Simulation summary

## RuPd2Ni3Si3 (Amm2), +1.5% biaxial strain in the (001) plane
r²SCAN results
calculated bandgap energy: 0.00 eV